First-principles data

According to r²SCAN+rVV10, Mo(C$_6$H$_6$)$_2$(ads) on a-SiO$_2$, OH site density 4.1 /nm² (coverage 0.69 × 10¹⁴ cm⁻², molecular state) (remark: one small patch, and a learned potential made the glass; the surface is metastable, as it has a lower form) has a net Bader charge of the adsorbate of 0.11 e and a vacuum level shift upon adsorption of -0.33 eV.